- UIrSi3 (space group I4mm), neutral Si-on-Ir antisite, 25-atom cell, from the pure elements: MACE-MPA-0 (machine-learned potential) ΔE_f 3.03 eV
- MgLa2Sn8 (space group Cmmm, no. 65), point defect Ga_{Sn} (site 2 of 3), 1/24 substitution: LDA (remark: doubtful: it includes the strain energy of another functional's geometry) ΔE_sub 0.15 eV